First-principles data

r2SCAN+rVV10 predicts that the etch step (*Ge)2(*GeBr)GeBr + HF(g) → (*Ge)2(*GeBr)GeF + HBr(g) (HF replacing Br) on Br-Ge(100) surface (2×1, 1 Br on each dimer atom) (1.28 nm² slab model) (remark: not checked against measurements) has a pre-reaction adsorption energy (negative = favorable) of -0.30 eV, an E(separated products) − E(separated reactants) of 0.51 eV, a reaction energy from separated reactants to adsorbed products of 0.29 eV and an E_des of the gaseous product of 0.23 eV. RPBE//r2SCAN+rVV10 predicts that the reaction Al-O-H* + AlMe3 → Al-O-AlMe2* + CH4 (next cycle's ligand exchange; following O-H* + AlMe3 → O-AlMe2* + CH4 and then O-AlMe2* + H2O → O-AlMe(OH)* + CH4 and then O-AlMe(OH)* + H2O → O-Al(OH)2* + CH4; the grafted Al is bonded to one O and one OH of the surface) on α-cristobalite SiO2(101) surface with 4.9 single silanol groups/nm² (lateral cell size 1.63 nm²) (remark: not checked against measurements; the reference surface relaxed to a lower form; the starting fragment isn't quite the equation's) has an adsorption energy prior to reaction (negative values indicate binding) of -0.71 eV, an E(separated products) − E(separated reactants) of -1.26 eV, a reaction energy ΔE at the best site sampled, with reactants and products at infinite separation of -1.26 eV, a reaction energy from isolated reactants to adsorbed products (before desorption) of -1.19 eV and an energy required to desorb the gaseous product of -0.07 eV. rev-vdW-DF2//r2SCAN+rVV10 gives the reaction O-TiCl3* + H2O → O-TiCl2(OH)* + HCl (co-reactant's ligand exchange; following O-H* + TiCl4 → O-TiCl3* + HCl; the grafted Ti is bonded to two O of the surface) on hydroxylated monoclinic-phase HfO2(-111) at 2.3 terminal plus 2.3 bridging OH per nm² (lateral cell size 1.31 nm²) (remark: not checked against measurements) an adsorption energy prior to reaction (negative values indicate binding) of -1.32 eV, an E(separated products) − E(separated reactants) of 0.25 eV and a reaction energy ΔE at the best site sampled, with reactants and products at infinite separation of -0.24 eV. RPBE//r2SCAN+rVV10 gives the reaction Si-H* + PCl3 → Si-PCl2* + HCl (ligand exchange on a hydrogen-ended surface) on Si(100)-2×1 slab with the dangling bond of every dimer atom saturated by one H (lateral cell size 1.18 nm²) (remark: not checked against measurements) an adsorption energy prior to reaction (negative values indicate binding) of 0.21 eV, an E(separated products) − E(separated reactants) of 0.30 eV, a reaction energy from isolated reactants to adsorbed products (before desorption) of 0.68 eV and an energy required to desorb the gaseous product of -0.38 eV. rev-vdW-DF2//r2SCAN+rVV10 gives the reaction N-H* + AlCl3 → N-AlCl2* + HCl (first ligand exchange) on TiN(111) capped by a complete NH layer occupying the next N layer's sites (lateral cell area of 0.93 nm²) (remark: not checked against measurements) an adsorption energy prior to reaction, negative for binding of -1.84 eV, an energy of reaction between isolated reactants and isolated products of -0.77 eV, a reaction energy from separated reactants to adsorbed products, before desorption of -1.18 eV and a ΔE_des of the gaseous product of 0.41 eV. r2SCAN+rVV10 predicts that the ligand transfer F* + CH3COCl → Cl* + CH3COF, which hands Cl to a top Al atom (originally bonded to 3 O and 3 F) on F-terminated α-Al2O3(0001) (15.3 F/nm²) (A = 1.37 nm² per surface cell) (remark: not checked against measurements) has a pre-reaction adsorption energy, negative for a bound state of -0.29 eV and an energy of the separated products relative to the separated reactants, in the most stable surface configuration found of 0.98 eV. r2SCAN+rVV10 predicts that the reaction NH3(g) + C2H5* → NH2* + C2H6(g) (exchange with a surface group; the molecule's H atom bonds to the surface group's C atom, and the rest of the molecule stays on the surface) at a surface Ga atom on GaN (10-10) surface, otherwise clean (with an H-terminated N neighbour, 1.32 nm² supercell) (remark: not checked against measurements) has an adsorption energy prior to reaction, negative for binding of -1.69 eV, an energy of reaction between isolated reactants and isolated products of -0.45 eV and a reaction energy from separated reactants to adsorbed products, before desorption of -0.29 eV. HSE06-D3(BJ)//r2SCAN+rVV10 with a ωB97M-V cluster correction gives the etch step (*Si)2SiCl2 + HCl(g) → (*Si)SiCl3 + *SiH (HCl breaking the Si-Si back bond; once the site has reacted with 1 Cl2) on Cl-terminated Si0.5Ge0.5(100)-(2×1) with one Cl per dimer atom (reacting Si initially bonded to two Cl (2.04, 2.06 Å) and two Si (2.33, 2.33 Å), breaking the 2.33 Å bond, cell area 1.22 nm²) (remark: not checked against measurements; includes the strain of a crowded layer; one random arrangement of the alloy) a pre-reaction adsorption energy (negative = favorable) of -0.17 eV and a ΔE_rxn from isolated reactants to product of -0.87 eV. RPBE//r2SCAN+rVV10 gives the ligand transfer O* + MoF6 → O-MoF5* + F*, which hands F to a top Sn atom (originally bonded to 5 O) on uncovered (110) surface of SnO2 in the rutile structure (A = 1.29 nm² per surface cell) (remark: not checked against measurements; sensitive to the slab's thickness) a pre-reaction adsorption energy, negative for a bound state of 0.01 eV, a reaction energy referenced to the separated reactants of -0.71 eV and a reaction energy from the separated reactants to the product, at the best site found of -0.78 eV. HSE06-D3(BJ)//r2SCAN+rVV10 predicts that the reaction N-SiH2(NHtBu)* + H → N-SiH2* + tBuNH2 (ligand's removal by a hydrogen atom; following N-H* + SiH2(NHtBu)2 → N-SiH2(NHtBu)* + tBuNH2; the grafted Si is bonded to one NH of the surface) on β-Si3N4(0001) slab with 6.0 NH2 and 6.0 NH surface sites per nm² (lateral cell size 1.50 nm²) (remark: not checked against measurements; no other adsorption site was searched) has an adsorption energy prior to reaction (negative values indicate binding) of 0.00 eV. rev-vdW-DF2//r2SCAN+rVV10 gives the reaction Al(CH3)3(g) + NH2* → NH(Al(CH3)2)* + CH4(g) (exchange with a surface group; the two bonds swap partners) at a surface In atom on InN (10-10) surface, otherwise clean (with an H-terminated N neighbour, 1.61 nm² supercell) (remark: not checked against measurements; the surface rearranged as it relaxed) an adsorption energy prior to reaction, negative for binding of -2.38 eV, an energy of reaction between isolated reactants and isolated products of -2.31 eV, a reaction energy from separated reactants to adsorbed products, before desorption of -2.50 eV and a ΔE_des of the gaseous product of 0.19 eV. HSE06-D3(BJ)//r2SCAN+rVV10 predicts that the reaction ZnEt2 → ZnEt* + Et* (dissociative adsorption) on bare InAs(110) (1.57 nm² cell) (remark: not checked against measurements) has an adsorption energy prior to reaction, negative for binding of -1.13 eV, an energy of reaction, from isolated reactants to product of -1.43 eV and a reaction energy at the most stable site found, from separated reactants to product of -1.53 eV.